Calculated properties

[PBE0@PBE] zinc-blende AlAs in F-43m, (110) surface, 6.1 Å film: IP = 6.1 eV; vs measured: AlAs (F-43m): ionisation energy 6 eV
[PBE] LiSi2N3, (110)-oriented film, roughly 9 angstroms thick, using the ordered phase's crystallographic axes: IP = 5.5 eV
[PBE] α-quartz SiO2 in P3221, (0001) surface, 9.1 Å film: IP = 8.3 eV; vs measured: SiO2 (amorphous): ionisation energy 9.4 eV
[PBEsol] wurtzite indium monoantimonide, (10-10) face, 4.0 Å thin film: IP = 4.9 eV; vs measured: InSb (F-43m): ionisation energy 4.8 eV (photoemission threshold)
[HSE06@PBE] LaAlH6 in R-3m, No. 166, (11-20) face, 16.1 Å thin film: IP = 5.9 eV
[PBE+D3(BJ)] SnGeO4, (100)-oriented film, ~10 Å thick ({110} of the parent tetragonal lattice): IP = 7.6 eV
[PBE+D3] magnesium germanium nitride in P3m1, No. 156, (11-20) face, 6.5 Å thin film: IP = 5.1 eV
[TPSS] WMoS4 in C2/m, sheet, 1 layer: IP = 5.9 eV
[rev-vdW-DF2] SiGe in Iba2, No. 45, (100) face, H-capped slab of thickness 10.2 Å: IP = 4.3 eV
[HSE06@PBE] SnSi3 in Pmn21, No. 31, (100) face, H-capped slab of thickness 6.0 Å: IP = 5.1 eV
[PBEsol] hafnium titanate in Pc, No. 7, (010) face, 4.9 Å thin film: IP = 7.8 eV
[TPSS] rock-salt AgCl in Fm-3m, (001) surface, 10.9 Å film: IP = 5.5 eV; vs measured: AgCl (Fm-3m): ionisation energy 7.55 eV (UPS)
[WC] scandium(III) oxide, (0001)-oriented film, slab thickness of about 7 Å: IP = 8.4 eV
[MS2] SnSiO4 in Cmmm, No. 65, (010) face, 12.9 Å thin film: IP = 7.5 eV
[PBE+D3] Ge3Si2C in Imm2, No. 44, (100) face, 3.6 Å thin film: IP = 4.8 eV
[HSEsol] LaZnSbO in P4/nmm, No. 129, (100) face, 8.4 Å thin film: IP = 3.4 eV